Simulation summary

DFT-r2SCAN run on AlMoVGe3 [Cm] finished: average volume per atom = 15 Å³ per atom
EAM (force field) run on AlFe3Ti2 [P4/mmm] finished: average volume per atom = 14 Å³ per atom
DFT-r2SCAN run on Zn2HgCdS4 [I-42m], +2% strain applied along the [001] axis finished: average volume per atom = 23 Å³ per atom
DFT-r2SCAN run on AlAgCu4 [C2/m] finished: average volume per atom = 13 Å³ per atom
DFT-r2SCAN run on AuRuTi4 [P4/mmm] finished: average volume per atom = 16 Å³ per atom
DFT-r2SCAN run on NiAl3S6 [R-3] finished: average volume per atom = 17 Å³ per atom
PET-MAD-S 1.6 (machine-learned potential) run on CaH2F4 [Fddd] finished: average volume per atom = 11 Å³ per atom
DFT-PBEsol run on HfTiSi4C6 [Cm] finished: average volume per atom = 12 Å³ per atom